First-principles data

Cd2SSe in P-4m2
functional: PET-MAD-S 1.6 (machine-learned potential)
remark: without LO-TO splitting
top optical phonon: 276 cm⁻¹

V2Pb in I4/mmm, on the lattice of Ta2Pb
functional: LDA
remark: without LO-TO splitting
top optical phonon: 190 cm⁻¹

Ga2NSb in Pmc21, at 4 GPa
functional: PBEsol
volume: 18 Å³ per atom

CdZr in P4/nmm
functional: PBEsol
resistivity times mean free path, ρλ (in the basal plane): 11.06 10⁻¹⁶ Ω m²
resistivity times mean free path, ρλ (along c): 16.49 10⁻¹⁶ Ω m²

Ta6Zn2AlIn3 in I4mm
functional: PBEsol
remark: without LO-TO splitting
top optical phonon: 268 cm⁻¹

Mn2Pb in P63/mmc
functional: LDA (VWN)
density of states within about 0.4 eV of the Fermi level: 0.988 states/eV per atom
spin polarisation near the Fermi level: -32.79 %
largest spin moment on one atom: 3.005 μB

BiInS4 in P2/c
functional: r²SCAN
energy of formation: -0.3 eV per atom

HgMg2S3TeZn in Cm
functional: PBEsol+U
theoretical band gap: 1.3 eV

Al2As6BGaIn2 in Cm
functional: PET-OMat-S+D3(BJ) (machine-learned potential)
longitudinal speed of sound in a polycrystal: 4.840 km/s
transverse speed of sound in a polycrystal: 2.660 km/s
elastic Debye temperature: 311.4 K

Y6WO12 in R-3
functional: r²SCAN
mean electronic relative permittivity: 4.208
long-wavelength refractive index (mean over directions): 2.051
birefringence (extraordinary less ordinary index): -0.052

Cl6Cs2IrNa in P-3m1
functional: PET-OMAD-S (machine-learned potential)
volume: 30 Å³ per atom

F in C2/m
functional: r2SCAN+D3(BJ)
remark: doubtful
lattice constant a: 5.278 Å
lattice constant b: 3.101 Å
lattice constant c: 3.921 Å
density: 2.217 g/cm³
mean distance to the nearest neighbour: 1.399 Å
shortest distance from F to its first shell of neighbours: 1.399 Å
observed: F2 (solid): density 1.9 g/cm³

AsRhSe in P213
functional: HISS
theoretical band gap: 1.9 eV

Cd2Zn4Se3Te3 in P3m1
functional: PBEsol
lowest optical phonon at the zone centre (negative if imaginary): 22.80 cm⁻¹
mean lattice thermal conductivity at 300 K: 3.891 W/(m K)
lattice thermal conductivity across the c axis at 300 K: 4.355 W/(m K)
mean lattice thermal conductivity at 300 K with a single isotope of each element: 3.970 W/(m K)

AgBiF4 in P4/mmm
functional: r²SCAN
lowest optical phonon at the zone centre (negative if imaginary): 57.29 cm⁻¹
mean electronic relative permittivity: 3.145
long-wavelength refractive index (mean over directions): 1.773
birefringence (extraordinary less ordinary index): -0.055

YHfInGa in F-43m
functional: PBEsol
density of states within about 0.2 eV of the Fermi level: 0.977 states/eV per atom
mean Fermi velocity: 3.646 10⁵ m/s